First-principles data

Within HSE06, MnZnSnSe4 (#74) is found to have a largest spin moment on one atom of 4.530 μB.
The neutral point defect Ni_{Mg} (14-fold site) in Mg3Ni2In2 (#166) (28-atom cell, from the pure elements) was studied in optPBE-vdW, where its formation energy equals 0.24 eV.
Within MACE-MPA-0 (machine-learned potential), Sr2LaSc3Sn2O12 (#146) is found to have a bulk modulus of 127 GPa.
Within HSE06, a LaNiRuGe2(100) slab (#119) (10.2 Å film) is found to have a density of states within about 0.2 eV of the Fermi level of 0.274 states/eV per atom.